| Compound | Symmetry | Theory | Compression modulus [GPa] |
|---|---|---|---|
| AgLiS | F-43m | PBE+D3 | 58 |
| Hf6C5 | C2/m | PET-MAD-S 1.6 (machine-learned potential) | 183 |
| Ge5C3 | P-43m | MACE-MPA-0 (machine-learned potential) | 178 |
| ZrSnS4 | P2/m | PET-MAD-S 1.6+D3(BJ) (machine-learned potential) | 35 |
| Ta3Nb2WC6 | P-62m | PET-OMat-S (machine-learned potential) | 290 |
| ordered CdS0.5Te0.5 | P3m1 | PET-OMat-S (machine-learned potential) | 42 |
| PtCu6 | C2/m | MEAM (force field) | 154 |
| ScBS3 | I-4m2 | MACE-MPA-0 (machine-learned potential) | 92 |
| Mg3Zn2CdS3Se3 | P31m | SevenNet-0 (machine-learned potential) | 50 |
| HfMoP2 | Imm2 | PET-MAD-S 1.6 (machine-learned potential) | 156 |
| Hf3W3C2N4 | P321 | PET-OMAD-S (machine-learned potential) | 289 |
| Al4PAsSb2 | Cm | DFT (PBEsol) | 63 |